Compound; Space group; Theory; Remark; Energy relative to the Cmme structure [meV/atom]
WNb; Cmmm; WC; doubtful: it includes the strain energy of another functional's geometry; -14.41